{"formula": "tetragonal WSi₂", "sg": "I4/mmm", "case": "Hf incorporated on the Si sublattice", "xc": "r2SCAN meta-GGA", "Bader charge on Hf [e]": 1.43, "magnetic moment on the Hf atom [Bohr magnetons]": 0, "Ω_rel [Å³]": 11.4, "minimum Hf-Si distance [Å]": 2.66, "minimum Hf-W distance [Å]": 2.67}
{"formula": "orthorhombic Ni₂Si", "sg": "Pnma", "case": "vacancy-assisted Hf migration, on Ni's site, paired with a vacancy of Ni, axes b < a < c", "xc": "r2SCAN meta-GGA", "net atomic charge of Hf from Bader analysis, lowest-energy state [e]": 1.63, "m_Hf, lowest-energy state [Bohr magnetons]": 0, "relaxation volume in the lowest-energy state [Å³]": 7.5, "shortest Hf–Ni interatomic distance in the most stable configuration [Å]": 2.60, "shortest Hf–Si interatomic distance in the most stable configuration [Å]": 2.62}
{"formula": "hydroxylated hexagonal La2O3(0001), with 10.0 OH per nm²", "case": "Hf atom (in C6H17HfN2O; bonded to 2 N and O, and to 3 O of the surface) of the adsorbed product of the step O-Hf(NEtMe)3* + H2O → O-Hf(NEtMe)2(OH)* + HNEtMe (earlier: Hf(NEtMe)4 binds at O-H and loses NEtMe as HNEtMe), coverage 0.83 per nm²", "xc": "r2SCAN on r2SCAN+rVV10 geometries", "remark": "one of several forms of this termination; the surface is metastable, as it has a lower form; the product may have lower forms; a little less sure, as it converged slowly", "Q_Bader of Hf (final state, incl. core-hole charge) [e]": 2.59, "adsorbate's uptake of Bader electrons in response to core ionisation (overstates the charge transfer)": 0.37}
{"formula": "amorphous InGaZnO4 with 6.9 OH per nm²", "case": "Hf atom (in C6H17HfN2O; bonded to O and 2 N, and to 3 O of the surface) of the adsorbed product of the step O-Hf(NEtMe)3* + H2O → O-Hf(NEtMe)2(OH)* + HNEtMe (earlier: Hf(NEtMe)4 binds at O-H and loses NEtMe as HNEtMe), coverage 0.86 per nm²", "xc": "r2SCAN on r2SCAN+rVV10 geometries", "remark": "one small patch, and a learned potential made the glass; the surface is metastable, as it has a lower form; the product may have lower forms", "atoms-in-molecules (AIM) charge on Hf in the ground state [e]": 2.57, "Q_Bader of Hf (final state, incl. core-hole charge) [e]": 2.66, "adsorbate's uptake of Bader electrons in response to core ionisation (overstates the charge transfer)": 0.35}
{"formula": "cubic Ag", "sg": "Fm3̄m", "case": "Hf solute atom at an Ag lattice site, coherent TB on (111),", "xc": "r2SCAN (VASP)", "net atomic charge of Hf from Bader analysis, site nearest the fault plane [e]": 1.6, "d_min(Hf–Ag) at the site closest to the fault plane [Å]": 2.909, "Hf off-site displacement (site nearest the fault plane) [Å]": 0.00, "Bader charge of Hf far from the fault [e]": 1.6, "shortest Hf–Ag bond length far from the fault [Å]": 2.908, "Hf off-site displacement (far from the fault plane) [Å]": 0.00}
{"formula": "fluorinated monoclinic HfO2(-111), with 18.3 F per nm²", "case": "surface Hf atom (bonded to 3 O and 4 F, and to C of the adsorbate; 2.2 Å below the adsorbate-free surface's top heavy atom) beside intact adsorbed InMe3, coverage 0.76 per nm²", "xc": "r2SCAN on r2SCAN+rVV10 geometries", "remark": "the surface is metastable, as it has a lower form; partly dissociated, with a bond stretched by over 18%; at best metastable, as a reacted form is lower; a bond of the surface opens", "atoms-in-molecules (AIM) charge on Hf in the ground state [e]": 2.63, "Q_Bader of Hf (final state, incl. core-hole charge) [e]": 2.72}
{"formula": "orthorhombic TiSi₂", "sg": "Cmcm", "case": "vacancy-assisted Hf migration, on Ti's site, paired with a vacancy of Ti, axes a < c < b", "xc": "r2SCAN meta-GGA", "net Bader charge of the Hf atom in the transition state [e]": 1.39, "transition-state hafnium magnetic moment [Bohr magnetons]": 0, "saddle-point relaxation volume [Å³]": 10.6, "d_min(Hf-Si) at the TS [Å]": 2.41, "d_min(Hf-Ti) at the TS [Å]": 3.09}
{"formula": "HfSiO4", "sg": "I41/amd", "case": "La on Hf's site next to a vacancy of O, charge +1, atom: Hf with 7 O at 2.03 to 2.40 Å, 2.5 Å from the defect", "xc": "r2SCAN meta-GGA", "QTAIM atomic charge of Hf in the ground state [e]": 2.71, "change in Hf Bader charge relative to the perfect crystal [e]": -0.03}